Formula	Symmetry	Method	ρλ along the worst axis [×10⁻¹⁶ Ω m²]
tetragonal La6ScMg	P4/mmm	r²SCAN	23.7
orthorhombic Ca2Al	Pnma	r²SCAN	62.2